Calculated properties

| formula | space group | theory | remark | result |
|---|---|---|---|---|
| monoclinic ordered Ge0.5Si0.5O2 | C2 | DFT (PBEsol) | - | average bond length from Ge to its 4 closest atoms 1.750 angstrom |
| TiGe2O6 | C222 | r2SCAN meta-GGA | - | average bond length from Ge to its 4 closest atoms 1.737 angstrom |
| monoclinic Ge3 N8 Zr3 | C2 | DFT (PBE) | - | average bond length from Ge to its 4 closest atoms 1.902 angstrom |
| monoclinic Ge1 Si9 Sn2 | Cm | DFT (PBEsol) | - | average bond length from Ge to its 4 closest atoms 2.384 angstrom; average bond length from Sn to its 4 closest atoms 2.543 angstrom |
| GeSi5 | P21/m | r2SCAN meta-GGA | - | average bond length from Ge to its 4 closest atoms 2.396 angstrom |
| triclinic Ge1 O8 Si1 Sn2 | P1 | r2SCAN meta-GGA | - | average bond length from Ge to its 4 closest atoms 1.743 angstrom |
| monoclinic Ge2 In1 O7 Y1 | C2 | DFT (PBE) | - | average bond length from Ge to its 4 closest atoms 1.776 angstrom |
| MgGeO2 | P21/m | DFT (PBE) | - | average bond length from Ge to its 4 closest atoms 2.082 angstrom |
| HfGeSi4N8 | Pm | DFT (PBEsol) | - | average bond length from Ge to its 4 closest atoms 1.869 angstrom; average bond length from Hf to its 4 closest atoms 1.985 angstrom |
| Si3GeC2 | Pm | DFT (PBE) | - | average bond length from Ge to its 4 closest atoms 2.113 angstrom; average bond length from C to its 4 closest atoms 2.001 angstrom |
| GeSi2N4 | Pm | DFT (PBEsol) | - | average bond length from Ge to its 4 closest atoms 1.824 angstrom |
| monoclinic ordered Si0.5Ge0.5 | P2_1 | r2SCAN meta-GGA | - | average bond length from Ge to its 4 closest atoms 2.444 angstrom; average bond length from Si to its 4 closest atoms 2.419 angstrom |
| InGe2NbO8 | I-4m2 | DFT (PBEsol) | doubtful | average bond length from Ge to its 4 closest atoms 1.754 angstrom |
| monoclinic Ge1 S4 Se4 Si1 Sn2 | C2 | DFT (PBEsol) | - | average bond length from Ge to its 4 closest atoms 2.295 angstrom; average bond length from Si to its 4 closest atoms 2.207 angstrom |
| Si4Sn3Ge | Pm | DFT (PBE) | - | average bond length from Ge to its 4 closest atoms 2.578 angstrom; average bond length from Sn to its 4 closest atoms 2.654 angstrom |
| monoclinic Ge6 Si5 Sn1 | Cm | DFT (PBEsol) | - | average bond length from Ge to its 4 closest atoms 2.446 angstrom |
| monoclinic Ge1 N2 O1 Si1 | Cc | r2SCAN meta-GGA | - | average bond length from Ge to its 4 closest atoms 1.810 angstrom; average bond length from Si to its 4 closest atoms 1.701 angstrom |
| monoclinic ordered Ge0.125Si0.875 | Pm | DFT (PBE) | - | average bond length from Ge to its 4 closest atoms 2.416 angstrom |
| GeSi4 | C2 | DFT (PBEsol) | - | average bond length from Ge to its 4 closest atoms 2.397 angstrom |
| SnGe2O6 | C2 | DFT (PBEsol) | - | average bond length from Ge to its 4 closest atoms 1.759 angstrom |
| monoclinic C1 Ge2 Si5 | Pm | DFT (PBEsol) | - | average bond length from Ge to its 4 closest atoms 2.355 angstrom; average bond length from C to its 4 closest atoms 2.060 angstrom |
| monoclinic Ag4 C1 Ge1 S6 | Cm | DFT (PBE) | - | average bond length from Ge to its 4 closest atoms 2.259 angstrom; average bond length from C to its 4 closest atoms 2.117 angstrom |
| triclinic Ge1 Hf3 O16 Si4 | P1 | DFT (PBEsol) | - | average bond length from Ge to its 4 closest atoms 1.747 angstrom |
| Zn2GeSiN4 | Pc | DFT (PBE) | - | average bond length from Ge to its 4 closest atoms 1.878 angstrom |
| orthorhombic Ge1 O6 Ti2 | C222 | r2SCAN meta-GGA | - | average bond length from Ge to its 4 closest atoms 1.739 angstrom |
| monoclinic ordered Sn0.6Si0.35Ge0.05 | Pm | r2SCAN meta-GGA | - | average bond length from Ge to its 4 closest atoms 2.593 angstrom; average bond length from Si to its 4 closest atoms 2.601 angstrom |
| Si5C3Ge2 | Cm | r2SCAN meta-GGA | - | average bond length from Ge to its 4 closest atoms 2.303 angstrom |
| monoclinic C2 Ge2 Si7 Sn3 | Cm | DFT (PBE) | - | average bond length from Ge to its 4 closest atoms 2.368 angstrom; average bond length from C to its 4 closest atoms 2.111 angstrom |
| GeCSi10 | Cm | DFT (PBEsol) | - | average bond length from Ge to its 4 closest atoms 2.284 angstrom; average bond length from C to its 4 closest atoms 2.075 angstrom |
| monoclinic C3 Ge1 Si6 | Cm | DFT (PBEsol) | - | average bond length from Ge to its 4 closest atoms 2.142 angstrom; average bond length from C to its 4 closest atoms 1.908 angstrom |
| monoclinic Ag4 Ge1 Pb2 S8 Si1 | C2 | DFT (PBEsol) | - | average bond length from Ge to its 4 closest atoms 2.266 angstrom; average bond length from Si to its 4 closest atoms 2.153 angstrom |
| monoclinic Ge2 N8 Si1 Zr3 | C2 | DFT (PBE) | - | average bond length from Ge to its 4 closest atoms 1.887 angstrom; average bond length from Si to its 4 closest atoms 1.821 angstrom |